formula  functional  remark  result
cyclo[CH(CH3)CH2N(CH3)2SiHO]* ring-opening to SiHN(CH2CH(CH3)(O))(CH3)2* over Ni(111)  harmonic transition-state theory on RPBE//rev-vdW-DF2  -  log10 of the forward rate constant in s⁻¹ (200 °C) -5.0; log10 of the forward rate constant in s⁻¹ (300 °C) -2.0; log10 of the forward rate constant in s⁻¹ (400 °C) 0.1; log10 of the backward rate constant in s⁻¹ (300 °C) 10.2
surface reaction cyclo[C(CH2CH3)(O)CHCCHCH](ads) → cyclo[C(CH2CH3)(O)CHCCCH](ads) + H(ads) on Ir(100)  harmonic transition-state theory on optB88-vdW//rev-vdW-DF2  the same calculation in rev-vdW-DF2 missed its lab check on barriers  log10 of the forward rate constant in s⁻¹ (200 °C) 8.6; log10 of the forward rate constant in s⁻¹ (300 °C) 9.4; log10 of the forward rate constant in s⁻¹ (400 °C) 10.0; log10 of the backward rate constant in s⁻¹ (300 °C, per site at unit coverages) 8.0
reaction Al(N(CH3)2)3Cl* → Al(N(CH3)2)2Cl* + N(CH3)2* on Al/Cu-terminated θ-CuAl2(101)  harmonic transition-state theory on RPBE//rev-vdW-DF2  the surface itself rearranges; the barrier may be too low, as DFT didn't follow the whole path  log10 of the forward rate constant in s⁻¹ (200 °C) 12.3; log10 of the forward rate constant in s⁻¹ (300 °C) 12.4; log10 of the forward rate constant in s⁻¹ (400 °C) 12.5; log10 of the backward rate constant in s⁻¹ (300 °C, per site at unit coverages) 4.9
CHCHCHCHCHCO* → CHCHCHCHCH* + CO* on Rh(100)  harmonic transition-state theory on RPBE//rev-vdW-DF2  -  log10 of the forward rate constant in s⁻¹ (200 °C) 9.3; log10 of the forward rate constant in s⁻¹ (300 °C) 10.1; log10 of the forward rate constant in s⁻¹ (400 °C) 10.7; log10 of the backward rate constant in s⁻¹ (300 °C, per site at unit coverages) 2.1